First-principles data

compound; symmetry; case; theory; near-Fermi-level density of states (DOS, window half-width ≈ 0.2 eV) [states/eV per atom]; maximum site-projected spin moment [μ_B]; maximum magnitude of the site-projected orbital moment [μ_B]
PdCo₈; I4/mmm; +3% equibiaxial strain in (001), other strain components zero; PBEsol+SOC; 1.232; 1.750; 0.088